First-principles data

* cyclo[C(CH2)CHCHCHCH]* on Si-terminated HfSi(210) (b < c < a setting): rev-vdW-DF2 (remark: this method missed its lab check on binding energies) harmonic Gibbs free energy of adsorption at 10 Pa and 200 °C -1.05 eV, harmonic Gibbs free energy of adsorption at 10 Pa and 300 °C -0.76 eV, harmonic Gibbs free energy of adsorption at 10 Pa and 400 °C -0.47 eV
* the gas-phase dissociation MoCp2(OH)2⁺ → MoCp2(OH) + OH⁺: ωB97M-V//ωB97X-D3(BJ) (remark: not checked against measurements) energy change on dissociation at 0 K 9.67 eV
* gaseous Ru(C6H6)2, name: bis(benzene)ruthenium: B2GP-PLYP-D3(BJ)//ωB97X-D3(BJ) (remark: not checked against measurements) vertical ionization energy 6.62 eV, adiabatic IP 5.69 eV
* β-Si3N4(10-10) after 4.5 exchange reactions per nm² on the bare surface, each replacing 2 N with 3 O, reaction 2 N(surface) + 3 H2O(g) → 3 O(surface) + 2 NH3(g), simulation cell with a 1.32 nm² cross-section parallel to the surface: rev-vdW-DF2//r2SCAN+rVV10 (remark: not checked against measurements; a rebuilt layer, which a real surface needn't reach; the slab may be too thin) average reaction energy from zero to this coverage -6.14 eV, mean differential reaction energy over the coverage step from 3.0 per nm² to this coverage -6.42 eV
* adsorbed SiHCl3 on Ni/Si-terminated NiSi(111): rev-vdW-DF2 (remark: this method missed its lab check on binding energies) harmonic Gibbs free energy of adsorption at 10 Pa and 200 °C 0.78 eV, harmonic Gibbs free energy of adsorption at 10 Pa and 300 °C 1.02 eV, harmonic Gibbs free energy of adsorption at 10 Pa and 400 °C 1.25 eV
* pair of neutral Si and Tc atoms in vacuum, lowest electronic state found, head-on collision, vs. center-of-mass energy: scalar-relativistic LDA (remark: not checked against measurements) distance of closest approach r0 at E = 1000 eV 0.521 Å, distance of closest approach r0 at E = 3000 eV 0.3512 Å
* rocksalt-structured Al0.75Sc0.25N with substitutional Gd at a cation fraction of 16.7%, zero stress, one Al28Sc12Gd8N48 special quasirandom structure (SQS): r2SCAN (remark: not checked against measurements) a-axis lattice parameter 4.383 Å
* H interstitial in low-density amorphous InGaZnO4 (5.53 g/cm³), q = +1, hydroxyl, r(O–Ga) = 2.03 Å, r(O–In) = 2.08 Å, r(H···O) = 2.05 Å for the next-nearest O: r2SCAN (remark: a learned potential made the glass; this method's wavenumbers just missed their lab check) harmonic O–H bond-stretching wavenumber 3466 cm⁻¹, bond length d(O-H) 0.981 Å, net atomic charge of H from Bader analysis 0.61 e
* aqueous [Ir(NH3)2(H2O)4]³⁺, octahedral, singlet: B3LYP-D4/C-PCM with 12 explicit outer waters average Ir–N distance for coordinated ammonia 2.061 Å, mean Ir–O(aqua) distance 2.091 Å, number of solute–outer water hydrogen bonds with the solute as donor 10, number of H-bonds accepted by the solute from the outer waters 3
* bare, distorted (100) surface of cubic TaN, surface Ta atom (bonded to 5 N, and to O of the adsorbate; 0.5 Å below the adsorbate-free surface's top heavy atom) beside reacted acetic acid (split into C2H3O (on Ta) and OH (on Ta)), adsorption density 0.65 nm⁻²: r2SCAN+rVV10 (remark: the thin slab distorts; the surface is metastable, as it has a lower form; other products may be lower) shortest Ta–N bond length 2.09 Å, max. Ta-N bond distance 2.30 Å, surface–adsorbate Ta–O bond length 1.95 Å
* bare Ru(0001), ordered monolayer of the alcohol C12H26O (R-OH → RO* + ½ H2, R = dodecyl), 5.29 molecules per nm², 1 per cell: optB88-vdW on rev-vdW-DF2 geometries (remark: not checked against measurements; noisy by about 0.05 eV) surface work function prior to functionalisation 5.31 eV
* cubic Y2O3, Y vacancy (V(Y)), charge +1, spin 1, on the Y site with 6 O at a mean 2.28 Å, about C1 symmetry, nucleus: Y with 6 O at 2.21 to 2.33 Å, 2.28 Å from the atom with the most spin: HSE06 (remark: the state is in doubt; the isotropic part lacks core polarization) isotropic HFCC of ⁸⁹Y 3.30 MHz, anisotropic ⁸⁹Y hyperfine parameter b (A∥ = a + 2b) 0.13 MHz